According to r2SCAN+rVV10, NbSeF<sub>2</sub> in P-1 has an enthalpy of formation of -2.40 eV/atom.

At the r2SCAN meta-GGA level, WCuSi2 in P4/mmm shows an enthalpy of formation of 0.07 eV/atom.

According to r2SCAN+U, Lu5Cu3O12 in Pc has an enthalpy of formation of -2.66 eV/atom.

According to r2SCAN meta-GGA, BaZrWN<sub>4</sub> in Pnma has an enthalpy of formation of -1.23 eV/atom.

At the r2SCAN+rVV10 level, Sn<sub>2</sub>(PO<sub>4</sub>)F in P-1 shows an enthalpy of formation of -2.09 eV/atom.

According to r2SCAN+rVV10, Cu<sub>2</sub>Se<sub>3</sub> in P6<sub>3</sub>/mmc has an enthalpy of formation of -0.02 eV/atom.

According to r2SCAN meta-GGA, Ti2CrSn4 in Cccm has an enthalpy of formation of -0.12 eV/atom.

At the r2SCAN meta-GGA level, SrAg<sub>5</sub>Bi<sub>3</sub> in P2<sub>1</sub>/m (spin polarisation off) shows an enthalpy of formation of -0.21 eV/atom.

According to r2SCAN meta-GGA, vanadium monohydride in Cccm has an enthalpy of formation of -0.28 eV/atom.

According to r2SCAN meta-GGA, BiRuO3F in Cc has an enthalpy of formation of -1.44 eV/atom.

At the r2SCAN+rVV10 level, Ge<sub>3</sub>Se<sub>4</sub> in C2/m shows an enthalpy of formation of -0.23 eV/atom.

According to r2SCAN+rVV10, HgB3H2 in Fmmm has an enthalpy of formation of 0.03 eV/atom.